First-principles data

MnFeCo4Ni2 (P3m1), 1 + 1 superlattice by r2SCAN => net spin moment 1.8 μB per atom